First-principles data

crystal; space group; method; result
EuHgBr2; R-3m; r²SCAN+rVV10; magnetisation 0.55 T
CuFeV4O12; C2; HSE06 hybrid DFT; calculated least direct gap 1.11 eV
ilmenite-type zinc metagermanate; R-3; r2SCAN meta-GGA; "quadrupole coupling size (Ge) 8.63 MHz; highest NQR line (Ge) 1.44 MHz; field gradient Vzz (O) -7.36 ×10²¹ V/m²; field gradient's asymmetry (O) 0.42; quadrupole coupling size (O) 4.55 MHz; highest NQR line (O) 1.32 MHz"
BaPuO4; Pbcm; r²SCAN+U; "energy above hull 0.0 meV/atom; density 7.77 g/cm³"